Computed values

formula & symmetry & functional & electronic heat capacity coefficient calculated with r2SCAN, after any correction for spin-orbit interaction [mJ/(mol K²)] \\
\hline
CaIn & I4/mmm & r2SCAN with the coupling to phonons & 2.49 \\